Calculated properties

According to r²SCAN, Ca2PdPt2 (Immm) has an electron phonon coupling lambda of 0.25, a three lowest branches share of lambda of 40 %, a superconducting temperature of 0.00 K, a superconducting temperature anisotropic of 0.00 K, a Sommerfeld coefficient with phonon enhancement of 5.4 mJ/(K² mol of formula units) and a states of both spins at Fermi level of 0.37 per eV per atom.